DFT results

[PET-OMat-S (machine-learned potential)] Pb3HgTe4 (P-1), P-1 order: bulk modulus K = 24 GPa
[PET-OMat-S (machine-learned potential)] Co1 Ir1 Os4 Si2 (P-4m2): bulk modulus K = 297 GPa
[DFT-PBEsol] MgCdS2 (Amm2): bulk modulus K = 28 GPa
[PET-OMAD-S (machine-learned potential)] Li3 Zn1 (Fm-3m): bulk modulus K = 25 GPa
[MACE-MPA-0 (machine-learned potential)] Fe1 Nb3 (P4/mmm): bulk modulus K = 200 GPa
[DFT-PBEsol] Cs2 F6 Ru1 (P-3m1): bulk modulus K = 22 GPa
[DFT-HSE06] Ag1 Au2 Sn1 (P4/mmm): bulk modulus K = 99 GPa
[DFT-HSE06] Pb3 Pt2 (P-3m1): bulk modulus K = 77 GPa
[MACE-MPA-0 (machine-learned potential)] Mn1 Pd1 Pt1 Te6 (P312): bulk modulus K = 41 GPa
[MACE-MPA-0 (machine-learned potential)] Ru2Co3Rh (Pmm2): bulk modulus K = 237 GPa
[rVV10] ordered ZrI2.5Cl0.5 (Amm2): bulk modulus K = 16 GPa
[PET-OMAD-S+D3(BJ) (machine-learned potential)] ordered In0.5Ga0.25Al0.25Sb (R3m): bulk modulus K = 49 GPa
[DFT-r2SCAN] Nb2V2C3N (R-3m): bulk modulus K = 309 GPa
[DFT-HSE06] Sc2CuGa3 (P3m1): bulk modulus K = 91 GPa
[DFT-PBEsol] Cd1 La2 Rh3 (R-3m): bulk modulus K = 121 GPa
[PET-OMat-S (machine-learned potential)] ScRuC2 (P4/nmm): bulk modulus K = 200 GPa
[MACE-MPA-0 (machine-learned potential)] Cu3 Ga1 (Pm-3m): bulk modulus K = 123 GPa
[PET-OMat-S (machine-learned potential)] Ga1 Ge2 Li1 Rh4 (P4/mmm): bulk modulus K = 167 GPa
[PET-OMat-S (machine-learned potential)] half-Heusler TiCoAs: bulk modulus K = 155 GPa
[PET-MAD-S 1.6 (machine-learned potential)] TiZnBi (I4/mmm): bulk modulus K = 77 GPa
[SevenNet-0 (machine-learned potential)] Ag9 Pd1 (P4/m): bulk modulus K = 95 GPa
[DFT-PBEsol] ordered Sc0.25Ga0.5Al0.25N (I-4): bulk modulus K = 177 GPa
[MACE-MPA-0 (machine-learned potential)] ordered Hf0.5Ti0.5GeO4 (C2/m), same cell size and shape as HfSnGe2O8: bulk modulus K = 163 GPa
[rigid-ion Morse (force field)] Ge1 O4 Zr1 (I41/amd): bulk modulus K = 234 GPa; vs observed: Ge1 O4 Zr1 (I41/a): bulk modulus = 238 GPa